Simulation summary

SevenNet-l3i5 (machine-learned potential) gives a B substitutional on C in Ti$_4$SiC$_2$S (P-6m2) (1 in 8) a substitution energy E$_{sub}$ of 0.78 eV.
optPBE-vdW predicts that a Ta substitutional on Pd in kotulskite (PdTe) (1 in 16) (remark: doubtful: it includes the strain energy of another functional's geometry) has a substitution energy E$_{sub}$ of 0.90 eV.
GGA-PBEsol predicts that a Ge substitutional on As (4-fold site) in CdAs$_4$ (P2$_1$/c) (1 in 24) has a substitution energy E$_{sub}$ of 0.34 eV.
GGA-PBEsol gives Zr substituting for Cu in CuBS2 (I-42d) (1 in 10) a substitution energy E$_{sub}$ of 2.22 eV.
GGA-PBEsol gives a Ti substitutional on Hf in ordered Hf$_{0.5}$Zr$_{0.5}$O$_2$ (I4$_1$md) (1 in 4) a substitution energy E$_{sub}$ of 1.41 eV.
GGA-PBEsol gives a Zn substitutional on Ga (site 4 of 5) in Ga$_5$AlNP$_5$ (Pm) (1 in 10) a substitution energy E$_{sub}$ of 0.96 eV.
PBEsol+D3(BJ) predicts that a S substitutional on O (site 4 of 4) in LaBiO$_4$ (P2$_1$/c) (1 in 16) (remark: doubtful: it includes the strain energy of another functional's geometry) has a substitution energy E$_{sub}$ of 2.21 eV.
r2SCAN+D3(BJ) predicts that a N substitutional on S in TiPtSTe$_3$ (P3m1) (1 in 4) has a substitution energy E$_{sub}$ of 1.00 eV.